crystal & system & theory & remark & ΔE_B(Si 2p) referenced to the mean E_B inside the Si without the defect [eV] \\
\hline
SiO2/Si(001) & Si atom (bonded to 3 O at 1.63 to 1.66 Å and 1 Si at 2.42 Å; 1.4 Å from the defect's centre; 2.5 Å into the amorphous SiO2 from the interface) at an O vacancy (charge 0; 3.1 Å into the amorphous SiO2 from the interface) in a stack & HSE06 ΔSCF & atoms' shifts narrowly missed their lab check; one small model of the interface; the frozen core made Si's shifts 12% too large in test molecules; includes this model's interface dipole & 3.44 \\